First-principles data

Q: What does HSE06 give for an N vacancy with added F near the interface of SiO2 on the polar faces of GaN (1.3 Å into the GaN from interface 1, the Ga face, (0001), of GaN against SiO2) (remark: one site in one model; the defect moves or rebonds away from this site; includes a wider rearrangement of the stack; its rebonding leaves an atom further out short of a bond; its depth differs with its charge; not checked against measurements)?
A: The reaction energy ΔE of passivation by atom exchange with F2 molecules, for a Fermi level in the middle of the GaN band gap (ΔE < 0 if exothermic) is -3.27 eV and the passivation reaction energy (negative if exothermic) from HF, releasing 1/2 H2 (Fermi level at mid-gap of GaN) is -0.37 eV.

Task: estimate the HSE06 result for O vacancy with 2 added F atoms near the amorphous HfO2/amorphous In3GaZn2O8 interface (6.4 Å into the amorphous In3GaZn2O8 from interface 1) (remark: one site in one model; a lower structure may be missing; not checked against measurements).
Answer: reaction energy of passivation with F2 as the atomic reservoir, E_F at midgap of amorphous In3GaZn2O8 (negative if exothermic) -3.40 eV and energy of the passivation reaction with 2 HF that releases H2 (negative = exothermic), E_F at midgap of amorphous In3GaZn2O8 2.41 eV

Task: estimate the HSE06 result for V_O + F near the interface of a-Al2O3 on a-InGaZnO4 (2.0 Å into the amorphous Al2O3 from interface 1) (remark: one site in one model; a lower structure may be missing; not checked against measurements).
Answer: reaction energy of passivation with F2 as the atomic reservoir, E_F at midgap of amorphous InGaZnO4 (negative if exothermic) -3.88 eV and energy of reaction for passivation from HF with 1/2 H2 given off, Fermi energy at midgap of amorphous InGaZnO4 (negative = exothermic) -0.98 eV

Q: What does HISS give for V_O + F near the interface of a-SiO2 on a-InGaZnO4 (0.3 Å into the amorphous SiO2 from interface 1) (remark: one site in one model; a nearby site is lower; a lower state of another sort isn't counted; not checked against measurements)?
A: The reaction energy of passivation with F2 as the atomic reservoir, E_F at midgap of amorphous InGaZnO4 (negative if exothermic) is -4.28 eV and the energy of reaction for passivation from HF with 1/2 H2 given off, Fermi energy at midgap of amorphous InGaZnO4 (negative = exothermic) is -1.24 eV.

Q: What does r2SCAN give for a C dangling bond (backed by three Si) with added F near the interface of nitrided SiO2 on the polar faces of 4H-SiC (1.0 Å into the 4H-SiC from interface 2, the C face, (000-1), of 4H-SiC against nitrided SiO2) (remark: one site in one model; the site was built around H, so may be tight; a lower structure may be missing; not checked against measurements)?
A: The passivation energy (negative if exothermic) relative to molecular F2, for E_F at the 4H-SiC mid-gap is -2.82 eV and the passivation reaction energy (negative if exothermic) from HF, releasing 1/2 H2 (Fermi level at mid-gap of 4H-SiC) is 0.00 eV.

Q: What does HSE06 give for O vacancy with 2 added F atoms near the amorphous HfO2/amorphous InGa3Zn2O8 interface (0.7 Å into the amorphous InGa3Zn2O8 from interface 1) (remark: one site in one model; a nearby site is lower; a lower state of another sort isn't counted; a lower structure may be missing; not checked against measurements)?
A: The reaction energy of passivation with F2 as the atomic reservoir, E_F at midgap of amorphous InGa3Zn2O8 (negative if exothermic) is -4.16 eV and the energy of the passivation reaction with 2 HF that releases H2 (negative = exothermic), E_F at midgap of amorphous InGa3Zn2O8 is 1.65 eV.

Task: estimate the HSE06 result for a Si dangling bond (backed by two Si and one O) with added F near the interface of HfO2 on Si(001) (0.6 Å into the Si from interface 2, the lower (001) face of Si against HfO2) (remark: one site in one model; the site was built around H, so may be tight; a lower structure may be missing; not checked against measurements).
Answer: energy of passivation with F2 molecules as the source or sink of atoms (E_F midway between the Si VBM and CBM, negative if exothermic) -5.38 eV and passivation energy with HF, releasing 1/2 H2 (negative if exothermic, Fermi level at Si midgap) -2.48 eV

Task: estimate the HSE06 result for a Si dangling bond (backed by two N and one O) with added F near the interface of Si2N2O on Si(001) (3.4 Å into the amorphous Si2N2O from interface 2) (remark: one site in one model; the site was built around H, so may be tight; a lower structure may be missing; not checked against measurements).
Answer: energy of passivation with F2 molecules as the source or sink of atoms (E_F midway between the Si VBM and CBM, negative if exothermic) -3.84 eV and passivation energy with HF, releasing 1/2 H2 (negative if exothermic, Fermi level at Si midgap) -0.94 eV

Q: What does HSE06 give for an O vacancy with added 2 F near the interface of amorphous Al2O3 on amorphous InGaZn4O7 (6.4 Å into the amorphous InGaZn4O7 from interface 1) (remark: one site in one model; a lower structure may be missing; not checked against measurements)?
A: The reaction energy of passivation with F2 as the atomic reservoir, E_F at midgap of amorphous InGaZn4O7 (negative if exothermic) is -5.73 eV and the energy of the passivation reaction with 2 HF that releases H2 (negative = exothermic), E_F at midgap of amorphous InGaZn4O7 is 0.08 eV.

Task: estimate the HISS result for a regular Si-Si bond with added 2 F near the interface of SiO2 on Si(001) (0.2 Å into the amorphous SiO2 from interface 2) (remark: one site in one model; not checked against measurements).
Answer: energy of passivation with F2 molecules as the source or sink of atoms (E_F midway between the Si VBM and CBM, negative if exothermic) -7.70 eV and passivation reaction energy (negative if exothermic) from 2 HF, releasing H2 (Fermi level at mid-gap of Si) -1.62 eV

Task: estimate the HSE06 result for V_O + F near the interface of a-Al2O3 on a-In3GaZn2O8 (0.6 Å into the amorphous In3GaZn2O8 from interface 2) (remark: one site in one model; a lower structure may be missing; not checked against measurements).
Answer: reaction energy of passivation with F2 as the atomic reservoir, E_F at midgap of amorphous In3GaZn2O8 (negative if exothermic) -3.98 eV and energy of reaction for passivation from HF with 1/2 H2 given off, Fermi energy at midgap of amorphous In3GaZn2O8 (negative = exothermic) -1.07 eV

Task: estimate the HISS result for a Si dangling bond (backed by two O and one Si) with added F near the interface of SiO2 on Si0.75Ge0.25(110) strained to Si (1.4 Å into the amorphous SiO2 from interface 1) (remark: one site in one model; the site was built around H, so may be tight; a lower structure may be missing; not checked against measurements).
Answer: reaction energy ΔE of passivation by atom exchange with F2 molecules, for a Fermi level in the middle of the Si0.75Ge0.25 band gap (ΔE < 0 if exothermic) -6.03 eV and passivation reaction energy (negative if exothermic) from HF, releasing 1/2 H2 (Fermi level at mid-gap of Si0.75Ge0.25) -2.99 eV

Q: What does r2SCAN give for an N vacancy with added F near the interface of Al2O3 on GaN(0001) (1.5 Å into the GaN from interface 1, the Ga face, (0001), of GaN against Al2O3) (remark: one site in one model; the defect moves or rebonds away from this site; includes a wider rearrangement of the stack; not checked against measurements)?
A: The reaction energy ΔE of passivation by atom exchange with F2 molecules, for a Fermi level in the middle of the GaN band gap (ΔE < 0 if exothermic) is -3.13 eV and the passivation reaction energy (negative if exothermic) from HF, releasing 1/2 H2 (Fermi level at mid-gap of GaN) is -0.32 eV.

Task: estimate the HISS result for an As dangling bond (backed by one As, one Ga and one In) with added F near the interface of Al2O3 on As-terminated In0.5Ga0.5As(001) (1.3 Å into the In0.5Ga0.5As from interface 2, the lower As-terminated (001) face of In0.5Ga0.5As against Al2O3) (remark: one site in one model; the site was built around H, so may be tight; a lower structure may be missing; the passivant doesn't stay bonded at the defect; the defect moves or rebonds away from this site; not checked against measurements).
Answer: reaction energy ΔE of passivation by atom exchange with F2 molecules, for a Fermi level in the middle of the In0.5Ga0.5As band gap (ΔE < 0 if exothermic) -3.45 eV and passivation reaction energy (negative if exothermic) from HF, releasing 1/2 H2 (Fermi level at mid-gap of In0.5Ga0.5As) -0.40 eV

Task: estimate the HSE06 result for V_O + F near the interface of a-HfO2 on a-In2O3 (2.4 Å into the amorphous In2O3 from interface 1) (remark: one site in one model; a lower structure may be missing; not checked against measurements).
Answer: reaction energy of passivation with F2 as the atomic reservoir, E_F at midgap of amorphous In2O3 (negative if exothermic) -2.64 eV and energy of reaction for passivation from HF with 1/2 H2 given off, Fermi energy at midgap of amorphous In2O3 (negative = exothermic) 0.27 eV

Task: estimate the HSE06 result for an N vacancy with added F near the interface of pseudomorphic Al0.25Ga0.75N on GaN(0001) (1.6 Å into the GaN from interface 1, the Ga face, (0001), of GaN against Al0.25Ga0.75N) (remark: one site in one model; not checked against measurements).
Answer: reaction energy ΔE of passivation by atom exchange with F2 molecules, for a Fermi level in the middle of the GaN band gap (ΔE < 0 if exothermic) -4.23 eV and passivation reaction energy (negative if exothermic) from HF, releasing 1/2 H2 (Fermi level at mid-gap of GaN) -1.33 eV

Task: estimate the HISS result for an O vacancy with added 2 F near the interface of amorphous Al2O3 on β-Ga2O3(-201) (1.1 Å into the amorphous Al2O3 from interface 1) (remark: one site in one model; a lower structure may be missing; not checked against measurements).
Answer: passivation reaction energy (negative if exothermic) exchanging atoms with F2 molecules (Fermi level at mid-gap of β-Ga2O3) -7.08 eV and passivation reaction energy (negative if exothermic) from 2 HF, releasing H2 (Fermi level at mid-gap of β-Ga2O3) -1.00 eV

Q: What does r2SCAN give for an O vacancy with added F near the interface of Al2O3 on Al0.25Ga0.75N(0001) (0.8 Å into the amorphous Al2O3 from interface 1, the Ga face, (0001), of Al0.25Ga0.75N against Al2O3) (remark: one site in one model; a nearby site is lower; a lower state of another sort isn't counted; a lower structure may be missing; not checked against measurements)?
A: The reaction energy ΔE of passivation by atom exchange with F2 molecules, for a Fermi level in the middle of the Al0.25Ga0.75N band gap (ΔE < 0 if exothermic) is -5.50 eV and the passivation reaction energy (negative if exothermic) from HF, releasing 1/2 H2 (Fermi level at mid-gap of Al0.25Ga0.75N) is -2.69 eV.

Task: estimate the r2SCAN result for an O vacancy with added F near the Si4O5N2/Si(001) interface (0.3 Å into the amorphous Si4O5N2 from interface 1) (remark: one site in one model; not checked against measurements).
Answer: energy of passivation with F2 molecules as the source or sink of atoms (E_F midway between the Si VBM and CBM, negative if exothermic) -3.79 eV and passivation energy with HF, releasing 1/2 H2 (negative if exothermic, Fermi level at Si midgap) -0.97 eV

Q: What does r2SCAN give for an O vacancy with added 2 F near the interface of amorphous HfO2 on amorphous InGaZn4O7 (1.0 Å into the amorphous HfO2 from interface 1) (remark: one site in one model; the defect moves or rebonds away from this site; a lower structure may be missing; not checked against measurements)?
A: The reaction energy of passivation with F2 as the atomic reservoir, E_F at midgap of amorphous InGaZn4O7 (negative if exothermic) is -5.14 eV and the energy of the passivation reaction with 2 HF that releases H2 (negative = exothermic), E_F at midgap of amorphous InGaZn4O7 is 0.50 eV.

Task: estimate the HISS result for an O vacancy with added 2 F near the interface of amorphous HfO2 on amorphous SiO2 (0.3 Å into the amorphous HfO2 from interface 1) (remark: one site in one model; a lower structure may be missing; not checked against measurements).
Answer: reaction energy of passivation with F2 as the atomic reservoir, E_F at midgap of amorphous HfO2 (negative if exothermic) -8.58 eV and energy of the passivation reaction with 2 HF that releases H2 (negative = exothermic), E_F at midgap of amorphous HfO2 -2.50 eV

Q: What does HSE06 give for V_O + F near the interface of a-HfO2 on a-InGaZnO4 (1.1 Å into the amorphous HfO2 from interface 1) (remark: one site in one model; a nearby site is lower; a lower state of another sort isn't counted; a lower structure may be missing; includes a wider rearrangement of the stack; not checked against measurements)?
A: The reaction energy of passivation with F2 as the atomic reservoir, E_F at midgap of amorphous InGaZnO4 (negative if exothermic) is -4.51 eV and the energy of reaction for passivation from HF with 1/2 H2 given off, Fermi energy at midgap of amorphous InGaZnO4 (negative = exothermic) is -1.61 eV.

Q: What does HSE06 give for a vacant O site with fluorine introduced, located close to where amorphous Al2O3 meets the (001) face of bixbyite In2O3 (0.0 Å into the bixbyite In2O3 from interface 1) (remark: one site in one model; not checked against measurements)?
A: The passivation reaction energy with respect to F2 molecules, with the Fermi level at midgap of bixbyite In2O3 (negative = exothermic) is -4.67 eV and the passivation reaction energy (negative if exothermic) from HF, releasing 1/2 H2 (Fermi level at mid-gap of bixbyite In2O3) is -1.76 eV.